Calculated properties

MgCd<sub>5</sub>HgTe<sub>7</sub> in P1, Te-site Bi (site 5 of 7), 1/14 substitution by PBEsol → energy of substitution 1.80 eV
Mg5RhAg in P4/mmm, Pd substituting for Rh, 1 in 4 by BEEF-vdW → energy of substitution -0.19 eV
Cu2HgSnTe4 in I-42m, Sc substituting for Sn, 1 in 4 by HSE06 (remark: doubtful: it includes the strain energy of another functional's geometry) → energy of substitution -1.63 eV
β-Li3TaO4 in C2/c, Sn substituting for Ta, 1 in 4 by HSE06 (remark: doubtful: it includes the strain energy of another functional's geometry) → energy of substitution 8.05 eV
Ni2GeO4 in Fd-3m, Pb substituting for Ge, 1 in 4 by r2SCAN → energy of substitution 3.03 eV
Ga<sub>3</sub>Al<sub>4</sub>BN<sub>8</sub> in Cm, Ga-site Pb (site 2 of 2), 1/12 substitution by SCAN+rVV10 (remark: doubtful: it includes the strain energy of another functional's geometry) → energy of substitution 5.47 eV
Cs<sub>2</sub>PdBi<sub>2</sub> in C2/c, Cs-site Ba (18-fold site), 1/12 substitution by SCAN+rVV10 (remark: doubtful: it includes the strain energy of another functional's geometry) → energy of substitution -0.41 eV
Sr<sub>9</sub>Sn<sub>3</sub>O<sub>2</sub> in P-3m1, Sn-site Ge (site 2 of 2), 1/6 substitution by PET-OMat-S (machine-learned potential) → energy of substitution 0.67 eV
HfFeCo4 in F-43m, Au substituting for Co, 1 in 16 by LDA (remark: doubtful: it includes the strain energy of another functional's geometry) → energy of substitution 0.91 eV
Ba5Nb4O15 in P-3m1, In substituting for Nb (3-fold site), 1 in 4 by r2SCAN → energy of substitution 8.83 eV
A15 Nb<sub>3</sub>Ir, Ir-site Mg, 1/8 substitution by PBEsol → energy of substitution 2.82 eV
ordered Sn<sub>0.75</sub>Ge<sub>0.25</sub>O<sub>2</sub> in Pmmm, O-site F (site 4 of 4), 1/16 substitution by PBEsol → energy of substitution 0.38 eV
Zr<sub>5</sub>Ru in P4/mmm, Zr-site Hf (site 3 of 3), 1/20 substitution by r2SCAN+SOC → energy of substitution 0.06 eV
Ti2VFe in P4/mmm, Mn substituting for V, 1 in 8 by HSE06 → energy of substitution 0.50 eV
HfTe3 in P21/m, Ti substituting for Hf, 1 in 8 by optB88-vdW (remark: doubtful: it includes the strain energy of another functional's geometry) → energy of substitution 0.63 eV
Zr<sub>2</sub>TiSnS<sub>8</sub> in P2/m, S-site Te (site 2 of 4), 1/16 substitution by PET-OMAD-S (machine-learned potential) (remark: doubtful: it includes the strain energy of another functional's geometry) → energy of substitution 1.11 eV